Q: What does WC give for lithium lanthanum ruthenium oxide (LiLa2RuO6) (C2/m)?
A: The magnetic moment per atom is 0.30 μB/atom.

Q: What does GGA-PBEsol give for the Fe-Al compound Fe4Al (I4/m)?
A: The volume is 11.5 Å3/atom.

Task: estimate the r2SCAN+D3(BJ) result for tin gold hydride (SnAu2H8) (P-1).
Answer: DOS near E_F (about ±0.4 eV) 0.034 states/eV per atom

Task: estimate the GGA-PBEsol result for lead cadmium telluride (PbCd2Te3) (P3m1) (remark: doubtful).
Answer: electron effective mass 0.54 m_e